DFT results

When Al$_3$As$_2$Sb (space group P3m1) ((11-20) plane strained biaxially by -1.5%) is calculated with PET-OMat-S+D3(BJ) (machine-learned potential), the lowest optical phonon at the zone centre (negative if imaginary) is 44.59 cm⁻¹.

When cubic thorium(IV) oxide (+1.8% shear, axes [001] and [110]) is calculated with PET-MAD-S 1.6 (machine-learned potential), the lowest optical phonon at the zone centre (negative if imaginary) is 262.8 cm⁻¹.

When rock-salt lead monoselenide (space group Fm-3m) ((111) plane strained biaxially by -1%) is calculated with PET-OMAD-S (machine-learned potential), the lowest optical phonon at the zone centre (negative if imaginary) is 47.42 cm⁻¹.

When GaIn$_2$As$_2$Sb (space group P3m1) is calculated with PET-OMAD-S (machine-learned potential), the lowest optical phonon at the zone centre (negative if imaginary) is 36.47 cm⁻¹.